DFT results

## Ga<sub>2</sub>Al<sub>3</sub>InSe<sub>5</sub>S [Cm]
HSE06+D3(BJ) results
remark: doubtful: it includes the strain energy of another functional's geometry
energy of mixing ΔE<sub>mix</sub> (reference states: InGa<sub>5</sub>Se<sub>5</sub>S and InAl<sub>5</sub>Se<sub>5</sub>S, both in space group Cm): -16.12 meV/atom